First-principles data

- monoclinic O4ScY in Cm: Boltzmann equation in the hybrid HSE06 share of the lattice thermal conductivity that is tunnelling between modes at 300 K by the Boltzmann equation in HSE06 2.09 %, ratio of the best direction's lattice thermal conductivity to the worst's at 300 K by the Boltzmann equation in HSE06 1.26, lattice thermal conductivity in its worst direction at 300 K by the Boltzmann equation in HSE06 10.18 W/(m K), mean width of the phonons, as a share of their frequency, at 300 K by the Boltzmann equation in HSE06 1.70 %, mean lattice thermal conductivity in HSE06 at 300 K 11.5 W/(m K)
- orthorhombic N2SiZn: Boltzmann equation in the hybrid HSE06 share of the lattice thermal conductivity that is tunnelling between modes at 300 K by the Boltzmann equation in HSE06 0.41 %, ratio of the best direction's lattice thermal conductivity to the worst's at 300 K by the Boltzmann equation in HSE06 1.19, lattice thermal conductivity in HSE06 at 300 K in the worst direction 50.8 W/(m K), mean width of the phonons, as a share of their frequency, at 300 K by the Boltzmann equation in HSE06 0.74 %, mean lattice thermal conductivity at 300 K by the Boltzmann equation in HSE06 55.52 W/(m K)
- AlO3Sm perovskite: Boltzmann equation in the hybrid HSE06 share of the lattice thermal conductivity that is tunnelling between modes at 300 K by the Boltzmann equation in HSE06 7.51 %, ratio of the best direction's lattice thermal conductivity to the worst's at 300 K by the Boltzmann equation in HSE06 1.23, lattice thermal conductivity in its worst direction at 300 K by the Boltzmann equation in HSE06 8.33 W/(m K), mean width of the phonons, as a share of their frequency, at 300 K by the Boltzmann equation in HSE06 1.93 %, mean lattice thermal conductivity at 300 K by the Boltzmann equation in HSE06 9.06 W/(m K), mean lattice thermal conductivity in HSE06 at 300 K in grains of 20 nm 3.77 W/(m K)
- orthorhombic AlO6Y3 in Cmc21: Boltzmann equation in the hybrid HSE06 share of the lattice thermal conductivity that is tunnelling between modes at 300 K by the Boltzmann equation in HSE06 10.28 %, ratio of the best direction's lattice thermal conductivity to the worst's at 300 K by the Boltzmann equation in HSE06 1.83, lattice thermal conductivity in its worst direction at 300 K by the Boltzmann equation in HSE06 3.22 W/(m K), mean width of the phonons, as a share of their frequency, at 300 K by the Boltzmann equation in HSE06 1.99 %, mean lattice thermal conductivity in HSE06 at 300 K 4.56 W/(m K)
- orthorhombic Al2Ca2O5 in Ima2: Boltzmann equation in the hybrid HSE06 share of the lattice thermal conductivity that is tunnelling between modes at 300 K by the Boltzmann equation in HSE06 18.34 %, ratio of the best direction's lattice thermal conductivity to the worst's at 300 K by the Boltzmann equation in HSE06 1.32, lattice thermal conductivity in its worst direction at 300 K by the Boltzmann equation in HSE06 4.26 W/(m K), mean width of the phonons, as a share of their frequency, at 300 K by the Boltzmann equation in HSE06 3.65 %, mean lattice thermal conductivity in HSE06 at 300 K 4.92 W/(m K)
- trigonal Mg2O3V in P-3m1: Boltzmann equation in the hybrid HSE06 share of the lattice thermal conductivity that is tunnelling between modes at 300 K by the Boltzmann equation in HSE06 0.82 %, mean width of the phonons, as a share of their frequency, at 300 K by the Boltzmann equation in HSE06 0.63 %
- beta-MoSi2: Boltzmann equation in the hybrid HSE06 share of the lattice thermal conductivity that is tunnelling between modes at 300 K by the Boltzmann equation in HSE06 1.37 %, ratio of the best direction's lattice thermal conductivity to the worst's at 300 K by the Boltzmann equation in HSE06 1.56, lattice thermal conductivity in its worst direction at 300 K by the Boltzmann equation in HSE06 16.30 W/(m K), mean width of the phonons, as a share of their frequency, at 300 K by the Boltzmann equation in HSE06 0.45 %, mean lattice thermal conductivity in HSE06 at 300 K 19.34 W/(m K); vs measured: MoSi2 (tetragonal, I4/mmm): thermal conductivity 50 W/(m K)
- monoclinic O4Y2 in C2/m: Boltzmann equation in the hybrid HSE06 share of the lattice thermal conductivity that is tunnelling between modes at 300 K by the Boltzmann equation in HSE06 1.16 %, ratio of the best direction's lattice thermal conductivity to the worst's at 300 K by the Boltzmann equation in HSE06 1.18, lattice thermal conductivity in its worst direction at 300 K by the Boltzmann equation in HSE06 15.11 W/(m K), mean width of the phonons, as a share of their frequency, at 300 K by the Boltzmann equation in HSE06 1.23 %, mean lattice thermal conductivity in HSE06 at 300 K 16.9 W/(m K)